Computed values

DFT (PBEsol) run on H/Si(001)-(2×1), band of the Ge-H stretch of GeH bonded to three Si (one mode per cell) at the reacting site before the step BH3(g) + H* → BH2* + H2(g) (at a surface Ge atom next to Si), cell covering 2.4 square nanometres (remark: not checked against measurements) finished: out-of-plane IR intensity per cell = 21 km/mol
rev-vdW-DF2 run on amorphous SiO2 with a surface OH density of 4.1 nm⁻², band of the C-C stretch of CH3 bonded to C (mixed with the N-C stretch of CH3 bonded to N; one mode per cell) at the reacting site after the step O-H* + Hf(NEtMe)4 → O-Hf(NEtMe)3* + HNEtMe, cell covering 1.5 square nanometres (remark: not checked against measurements; one small patch, and a learned potential made the glass; the product may have lower forms) finished: out-of-plane IR intensity per cell = 42 km/mol